First-principles data

1. Hf₂ZrCN₂(001) surface [Immm, no. 71], t_film = 9.7 Å: r2SCAN+SOC surface energy 2.89 J/m²
2. arsenic triselenide [P3̄m1, no. 164], two-dimensional crystal, 1L: LDA ionization energy 5.46 eV
3. V₃S₅ [P1̄, no. 2]: GGA-PBEsol density of states within about 0.4 eV of the Fermi level 0.585 states/eV per atom, spin polarisation near the Fermi level 9.03 %, largest spin moment on one atom 1.393 μB
4. VMo₆ [R3̄m, no. 166], neutral antisite vanadium on the Mo sublattice (next to 8 Mo), 28-atom supercell, Mo-rich conditions: r2SCAN-L (remark: doubtful: it includes the strain energy of another functional's geometry) formation energy 0.09 eV
5. Al2B3P4As [R3m], (11-20) surface, 3.5 Å film: r²SCAN mean distance to the nearest neighbour 2.007 Å, distance between the film's outermost nuclei 2.600 Å, shortest distance between two atoms 1.844 Å
6. Ni₂BiS [Pmma, no. 51]: LDA density of states within about 0.2 eV of the Fermi level 0.587 states/eV per atom
7. MgLa2Zn3In4 [C222], Ge substituting for In (site 2 of 3), 1 in 12: r²SCAN lattice constant a 6.347 Å, lattice constant b 6.363 Å, lattice constant c 11.59 Å, mean distance from the doped site to its 4 nearest neighbours 2.667 Å, change in volume per atom -0.912 %
8. Ti₃MoCo₂Si₃(010) surface [Amm2, no. 38], t_film = 5.4 Å: r2SCAN+rVV10 surface energy 2.85 J/m²
9. Pt5Sn [Cmmm], neutral Pt vacancy (site 1 of 3), 36-atom cell, Sn-rich: r²SCAN formation energy -0.34 eV
10. Hg2SrZnO4 [P2/m]: r2SCAN+D3(BJ) energy of mixing from HgZnO2 and HgSrO2 in the R-3m structure 77.42 meV/atom
11. PtNi₂Cu₅ [Pbam, no. 55], point defect Ag_Pt, 1/4 substitution: GGA-PBEsol substitution energy 0.83 eV
12. Ga₅Al₂As₄Sb₃ [P1, no. 1]: revPBE0 calculated widest gap near the Fermi level 0.854 eV, calculated gap between filled and empty levels 0.854 eV
13. TaMn₂Ge(110) surface [Fm3̄m, no. 225], t_film = 8.3 Å: GGA-PBEsol magnetic moment 0.50 μB per atom
14. Y₆Ga₆SeS₂ [C2/m, no. 12]: GGA-PBEsol volume 20.8 Å³ per atom
15. In₄N₃As(112̄0) surface [P3m1, no. 156], t_film = 5.5 Å: HISS calculated band gap 1.12 eV
16. Y₂Ni₄AlSi₃ [C222, no. 21], point defect Ge_Si (4-fold site), 1/9 substitution: r²SCAN substitution energy 0.31 eV
17. MnAuCuAl [F4̄3m, no. 216]: AM05 (remark: doubtful) density of states within about 0.4 eV of the Fermi level 0.337 states/eV per atom, spin polarisation near the Fermi level -18.94 %
18. Mg₃Zn₅S₃O₂SeTe₂ [Pmm2, no. 25]: r²SCAN volume 20.5 Å³ per atom
19. Ta₃S₅ [P1, no. 1], point defect Cl_S (site 7 of 10), 1/20 substitution: SOGGA substitution energy 0.47 eV
20. Sc₃Si₅ [P31m, no. 157]: r²SCAN lattice constant a 6.300 Å, lattice constant c 3.885 Å
21. BaAl₂Ti₂O₈(101̄1) surface [P3̄, no. 147], t_film = 4.1 Å: HSE mean distance to the nearest neighbour 1.766 Å, distance between the film's outermost nuclei 2.507 Å, shortest distance between two atoms 1.681 Å
22. WReSe₄ [Pmmn, no. 59]: r²SCAN (remark: doubtful: it includes the strain energy of another functional's geometry) formation energy -0.38 eV per atom
23. NiAsO₄ [I4₁md, no. 109]: MACE-MPA-0 (machine-learned potential) (remark: doubtful: the cell is unstable against strain in DFT) shear modulus (Hill average) 69.44 GPa, Young's modulus (Hill average) 183.1 GPa, elastic constant C11 316.5 GPa, elastic constant C12 13.06 GPa, elastic constant C13 135.9 GPa, elastic constant C33 360.6 GPa
24. Ni₄ZnO₅(100) surface [C2/m, no. 12], t_film = 4.3 Å: GGA-PBEsol (remark: not the ground state; doubtful) magnetic moment 0.23 μB per atom
25. ZrCo₂P₂(100) surface [I4/mmm, no. 139], t_film = 5.5 Å: GGA-PBEsol surface energy 2.21 J/m²
26. TiAl₆ [C2/m, no. 12]: PBEsol+DMFT largest lasting moment of a d shell in the paramagnet 0.358 μB, largest instantaneous moment of a d shell 1.687 μB, mass enhancement of the quasiparticles 1.157
27. Ru₂Rh₂NiAl₅(110) surface [P4mm, no. 99], t_film = 6.3 Å: r²SCAN surface energy 2.22 J/m²
28. La₂PtAl₃ [R3̄m, no. 166], point defect Sn_Al, 1/12 substitution: r²SCAN lattice constant a 5.710 Å, lattice constant c 13.67 Å, mean distance from the doped site to its 6 nearest neighbours 2.958 Å, change in volume per atom 1.661 %
29. YRuSi [P4/nmm], (100) surface, 18.7 Å film: r²SCAN calculated band gap 0.00 eV
30. Al₃Ga₅P₄As₄ [P1̄, no. 2]: GGA-PBEsol volume 17.5 Å³ per atom
31. MgTiNb2O8 [C2], neutral Nb vacancy (4-fold site), 24-atom cell, from the pure elements: MACE-MPA-0 (machine-learned potential) formation energy 11.49 eV
32. Sc₄AgZn₂Al [R3̄m, no. 166], point defect V_Al×, calculated in a cell of 32 atoms: r²SCAN mean outward shift of the defect site's first shell of neighbours -0.107 Å, largest shift of a host atom 0.111 Å